DFT results

DD-PBE0 on HSE06 geometries gives the complex formed by substitutional hafnium on the aluminum site and an aluminum vacancy defect in sapphire (aluminum(III) oxide) (charge 0, spin 1, about C1 symmetry, nucleus: O with 3 Al at 1.88 to 1.95 Å, with the most spin) a Fermi contact hyperfine coupling a_iso of ¹⁷O of -28.0 MHz, an electron–nuclear dipolar coupling constant T for ¹⁷O (A∥ = A_iso + 2T) of -63.8 MHz, a ¹⁷O quadrupole coupling constant of -13.9 MHz and a Voronoi spin population of the atom of 0.827 electrons.

PBEsol on HSE06 geometries predicts that Ca on Zr's site in monoclinic ZrO2 in P21/c (charge -1, spin 1/2, about C1 symmetry, nucleus: Ca with 7 O at 2.21 to 2.42 Å, part of the defect, 2.28 Å from the atom with the most spin) (remark: this charge is never the stable one) has a ⁴³Ca quadrupolar coupling constant C_Q of -1.33 MHz and a Voronoi spin population of the atom of -0.003 electrons.

optB88-vdW//rev-vdW-DF2 predicts that H2O(ad) → OH(ad) + H(ad) on EtCp/Ir(111) (EtCp precoverage 1.9 × 10¹⁴ cm⁻²) (simulation cell of 1.61 nm² in the surface plane) (remark: not checked against measurements) has a reaction energy at infinite separation of the adsorbed species of 0.28 eV.

r2SCAN+rVV10 gives polar o-Hf0.5Zr0.5O2 with 12.5% of the cations replaced by Ga and 3.12% of the O sites left vacant as compensation ((111) film with ε_xx = ε_yy = +2% in the film plane, one Hf14Zr14Ga4O62 SQS supercell, homogeneous reversal via space group Pbcm, O atoms traversing the cation planes) (remark: not checked against measurements; the polar phase is strongly distorted; includes an atom's hop to another site) a ferroelectric switching barrier of 139.4 meV per formula unit, an energy of the polarization-reversed state with respect to the starting state, for a fixed dopant arrangement of 3.1 meV per formula unit, a half of the polarisation reversal 2P_s along the c-axis of 81.9 μC cm⁻² and a spontaneous polarisation normal to the film surface, P_s,⊥ of 46.2 μC cm⁻².

r2SCAN predicts that an interstitial Ti in OSG (SiCOH) (a quarter of bridging linkages CH2) (total cell charge +1, mean over cells of the lowest-energy site) (remark: the glass is a bond-switching model) has a Bader charge on the Ti atom of 1.83 e and a total spin moment M_tot of 1 Bohr magnetons.

r2SCAN predicts that Y on Zr's site next to a vacancy of O in HfZrO4 in Pc (on the O site with 1 Hf + 2 Zr neighbours at a mean 2.11 Å, net spin 1 μB at charge +2 and 0 μB at charge +1) (remark: one charge would lose its carrier to a band) has a generalized coordinate change ΔQ, charge states +2/+1 of 2.67 amu^½ Å and a peak atomic displacement for the +2/+1 charge-state pair of 0.18 Å.

RPBE on rescaled r2SCAN geometries gives a freestanding 0.73-nm-thick (100)-oriented thin film of intermetallic PtAl in P213, No. 198 (6 atomic planes, Al/Pt-terminated top and bottom, each cut 0.92 Å above the next Al/Pt plane, 300 K, J ∥ higher-σ in-plane <100> axis) (remark: not checked against measurements) a conductance per unit width in the ballistic limit (Fermi energy shifted by -0.2 eV) of 4.82 G₀/nm, a conductance per unit width in the ballistic limit (Fermi energy shifted by -0.1 eV) of 4.81 G₀/nm, a conductance per unit width in the ballistic limit (Fermi energy shifted by +0.1 eV) of 4.29 G₀/nm and a conductance per unit width in the ballistic limit (Fermi energy shifted by +0.2 eV) of 4.11 G₀/nm.

r2SCAN+rVV10 gives polar o-HfO2 with 6.25% of the cations replaced by La and 1.56% of the O sites left vacant as compensation ((001) film, in-plane biaxial strain -1%, a single quasi-random Hf30La2O63 configuration, best (lowest) unconstrained path found for reversing P in 32 f.u.) a V‡ per cation site of 33.78 Å³ and a calculated band gap (at the transition state) of 4.0 eV.

LAK on r2SCAN geometries predicts that an O atom (bonded to 2 In and 1 Zn; 3.94 Å from the defect) at an O vacancy (charge +2; the missing O was bonded to 4 Zn; nearest metals Zn at 2.3 Å, Zn at 2.4 Å, Zn at 2.4 Å, Zn at 3.3 Å and Zn at 3.4 Å) in InGaZnO4 in the amorphous state (remark: such values missed their lab check; a learned potential made the glass) has a ¹⁷O quadrupole coupling C_Q (eQV_zz/h) of 2.24 MHz.

HSE06 at r2SCAN's lattice gives Si on Hf's site next to Si on Hf's site in HfO2 in Pca21 (charge -2, C1 symmetry, local vibrational mode: the highest of 7) (remark: its lab check passed, but had no case like this) a harmonic frequency of 964 1/cm.

r2SCAN+rVV10//rev-vdW-DF2 gives the reaction HfCpCl3* → HfCpCl2* + Cl* on Hf/N-terminated HfN(100) (remark: this method puts whole depositions too far uphill) a reaction energy at infinite separation of the adsorbed species of -0.07 eV.

PBE0-D3(BJ)/SMD//B3LYP-D4 predicts that the Si-Br cleavage reaction between the OH⁻ anion and halogen-etched silicon in aqueous media (cluster model: Si(SiH3)3-Br) (2 additional explicit water molecules, 1 M etchant, direct pathway without adduct formation) (remark: this method missed its lab check; no saddle was found, so a constrained structure stands in for it) has an activation free energy with respect to the isolated reactants at 25 °C (Si–O formation with Si–Br scission) of 40.2 kJ mol⁻¹.